DFT results

According to r2SCAN+rVV10, AsSe2 (space group C2, no. 5) has a volume of 27 Å³ per atom. At the r2SCAN level, Ga12Si36C36PN11 (space group Cm, no. 8) shows a volume of 11 Å³ per atom.